Calculated properties

γ-magnesium orthogermanate, temperature: 300, mass of: Ge, mass: 28.0 | Boltzmann equation in r²SCAN, with Ge's mass set to 28 | Tr(κ$_{ph}$)/3 at room temperature from the phonon Boltzmann equation at the r2SCAN level, with one atomic species assigned a different mass: 42.40 W/(m·K) | phonon thermal conductivity κ$_{ph}$ in the highest-κ direction at room temperature, from the Boltzmann equation with r2SCAN and a modified mass for one element: 42.40 W/(m·K) | minimum over directions of the lattice thermal conductivity κ$_l$ at room temperature from r2SCAN Boltzmann transport with mass substitution on one element: 42.40 W/(m·K) | κ$_{lat}$ anisotropy ratio (max/min) at room temperature from the r2SCAN phonon BTE with mass substitution on a single element: 1.00 | orientationally averaged lattice thermal conductivity κ$_l$ at room temperature with monoisotopic elements and mass substitution on one species (Peierls–Boltzmann equation, r2SCAN): 44.37 W/(m·K) | average phonon linewidth-to-frequency ratio at room temperature from the r2SCAN Boltzmann transport equation with the mass of one element modified: 0.71 %
ErNiAl$_4$ in Cmcm, (0 1 0) face, NSP calculation | r2SCAN meta-GGA | E$_{surf}$: 1.5 J/m^2
RuSb$_3$O$_7$ in C2 | r2SCAN meta-GGA | ΔH$_f$: -1.2 eV atom⁻¹
La$_2$SeF$_4$ in R-3m | HSE06+D3 | ΔH$_f$: -3.9 eV atom⁻¹
MnAlSi in I4mm | HSE06 hybrid DFT | theoretical energy band gap: 2.0 eV
Ho$_3$Ga$_4$ in Immm | r²SCAN+rVV10 | D$_{calc}$: 8.42 g/cc | E$_{compound}$ − E$_{competing}$ phases: 4 meV atom⁻¹ | DOS at the Fermi level: 0.45 per eV per atom
Sc$_3$PS$_2$ in Immm, (1 0 3) face | r2SCAN meta-GGA | workfunction: 3.0 eV
Sc$_2$MgGe$_2$ in P4/mbm, (2 0 1) face | r2SCAN meta-GGA | workfunction: 4.0 eV
Y$_3$HfN$_4$ in Cmmm | Meep, on r²SCAN | extinction ratio of the wire grid at 365 nm: 12.0 dB | WGP transmission T (λ = 365 nm): 75 %
Y$_5$GeS$_4$ in I4/m | phonons alone in r²SCAN, at 300 K | electron λ$_{mfp}$ (300 K, r2SCAN): 7.3 nm
Ba$_5$SrO$_6$ in C2/m | HSE06 hybrid DFT | ΔH$_f$: -2.6 eV atom⁻¹
defect chalcopyrite zinc aluminum telluride, (1 0 2) face | r2SCAN meta-GGA | E$_{surf}$: 0.5 J/m^2
FeZn$_3$ in Pm-3m | r2SCAN meta-GGA | ΔH$_f$: 0.0 eV atom⁻¹
La$_2$In$_3$Sn$_3$ in P4mm | r2SCAN meta-GGA | atomic volume: 28 Å3/atom
Mg5CdO6 in P-3m1, temperature: 900, bands: hse06, carriers: electrons, doping: 19 | strained cells' stresses (r²SCAN) | longitudinal modulus M passed to AMSET: 307 GPa
Ca$_6$PbO$_8$ in Fm-3m | Boltzmann equation in r²SCAN | relative coherence contribution to the lattice thermal conductivity at room temperature (BTE, r2SCAN): 4.23 % | lattice thermal conductivity anisotropy ratio κ$_{max}$/κ$_{min}$ at room temperature (BTE, r2SCAN): 1.00 | minimum principal component of κ$_{ph}$(300 K) from the BTE at the r²SCAN level: 7.67 W/(m·K) | mean relative spectral width of the phonon modes at room temperature from Boltzmann transport theory at the r²SCAN level: 1.88 % | κ$_l$,avg at room temperature (r²SCAN): 7.67 W/(m·K)
CrTi$_2$O$_5$ in P-1, temperature: 600 | HSE06 hybrid DFT | HSE06-BTE ratio of four-phonon to total scattering for heat-conducting modes at T = 600 K: 6.7 % | thermal-conductivity-weighted median phonon mean free path at 600 K from HSE06 BTE calculations: 21.9 nm
In3S4 in Fd-3m | r²SCAN, from the Fermi surface | mean intraband plasma frequency: 3.55 eV
rocksalt lead polonide, (3 1 1) face | r²SCAN+rVV10 | E$_{surf}$: 0.4 J/m^2
kesterite Ag2ZnGeS4 | HSEsol (remark: without LO-TO splitting) | highest Γ-point phonon frequency: 392 1/cm
copper zinc silicon selenide in I-42m | r2SCAN meta-GGA | ΔH$_f$: -0.5 eV atom⁻¹
ZnSc$_2$Se$_4$ spinel, temperature: 300 | Boltzmann equation in the hybrid HSE06 | average κ$_L$ at room temperature (HSE06, BTE): 6.55 W/(m·K) | lattice contribution to the thermal conductivity at room temperature, minimized over direction (Boltzmann equation, HSE06 hybrid functional): 6.55 W/(m·K) | anisotropy factor κ$_{lat}$(max)/κ$_{lat}$(min) at room temperature from the BTE with the HSE06 hybrid functional: 1.00 | avg. phonon linewidth/frequency (300 K, BTE, HSE06): 1.34 % | relative weight of the Wigner coherence term in κ$_{lat}$ at room temperature (BTE with the HSE06 hybrid functional): 3.74 %
CsTe$_4$ in P2$_1$/c | HSEsol | theoretical lowest direct bandgap: 0.90 eV | theoretical energy gap including spin-orbit interaction: 0.76 eV | D$_{calc}$: 5.37 g/cc | E$_{compound}$ − E$_{competing}$ phases: -5 meV atom⁻¹
chromium vanadate-III | Boltzmann equation in the hybrid HSE06 | relative weight of the Wigner coherence term in κ$_{lat}$ at room temperature (BTE with the HSE06 hybrid functional): 0.85 % | avg. phonon linewidth/frequency (300 K, BTE, HSE06): 0.66 %